[r2SCAN+rVV10] initially clean diamond(100)-(2×1) with symmetric dimers after adsorption of 19.8 Cl atoms per nm², A = 1.01 nm² per surface cell (remark: a rebuilt layer, which a real surface needn't reach; from a provisional projection; r2SCAN+rVV10's magnetism here may be an artefact): mean ICOHP per Cl-C bond, added Cl with 1 C neighbors = -8.60 eV, ⟨ICOBI⟩(Cl–C), added Cl, CN_C = 1 = 0.98